DFT results

* ScInNb2O8 in P21, 2 + 2 superlattice: PBEsol bulk modulus K 170 GPa